Calculated properties

Y in place of Hf at the 180° domain wall on (010) in polar orthorhombic (Pca21) HfO2, with the tetragonal pattern kept and the polar layers in register, at -2% biaxial strain across the polar axis, charge -1, defect at (0, 0, 0) of the non-polar parent's cell, one defect per 52 Å² of wall, wall moving with oxygen staying in its cation tetrahedron / HSE06 on r2SCAN+rVV10 geometries (remark: not checked against measurements) / ΔE‡ for motion of the undefected domain wall, same area of wall: 0.136 eV
vacancy of O at the head-to-tail 90° domain wall on (011) in polar orthorhombic (Pca21) HfO2, a twin that exchanges b and c, by the operation (a,c,b), charge 0, defect at (0.25, 0.75, 0.25) of the non-polar parent's cell, O site 3-fold in one domain and 4-fold in the other, one defect per 74 Å² of wall, wall moving with oxygen staying in its cation tetrahedron / r2SCAN+rVV10 (remark: not checked against measurements) / ΔE‡ for motion of the undefected domain wall, same area of wall: 0.069 eV